First-principles data

r²SCAN run on La5YAg6 (Cmmm) finished: imaginary part of the interband dielectric function at 0.5 eV = 49, imaginary part of the interband dielectric function at 0.75 eV = 34, imaginary part of the interband dielectric function at 1 eV = 24, imaginary part of the interband dielectric function at 1.25 eV = 18, imaginary part of the interband dielectric function at 1.5 eV = 14, imaginary part of the interband dielectric function at 2 eV = 9.7
r²SCAN run on MnNi5Si (P4/mmm) finished: volume magnetization μ0M = 0.67 T, spin polarization P at the Fermi energy = -38 %